Simulation summary

Q: What does r²SCAN give for LiYTe₂ (space group P3̄m1, no. 164)?
A: The bulk modulus is 33 GPa.

Task: estimate the r2SCAN+U+rVV10 result for Pb₂Mn₅O₁₂ (space group C2/m, no. 12).
Answer: bulk modulus 77 GPa